According to rev-vdW-DF2, CHCHCHCHCHCHO adsorbed on Rh(111) has a shortest bond from adsorbate C to surface Rh of 2.00 Å, a shortest bond from adsorbate O to surface Rh of 2.15 Å, a longest C-C bond length within the adsorbate of 1.46 Å and a C-O bond length within the adsorbate of 1.35 Å.